{"formula": "SiO2 on Si(111) (model 2)", "case": "Si atom (bonded to 4 Si at 2.35 to 2.36 Å; 8.6 Å into the Si from the interface) in a stack", "xc": "HSE06 ΔSCF", "remark": "atoms' shifts narrowly missed their lab check; one small model of the interface; the frozen core made Si's shifts 12% too large in test molecules", "core-level shift (CLS) of Si 2p from its mean binding energy at interior sites of the silicon layer [eV]": 0.00}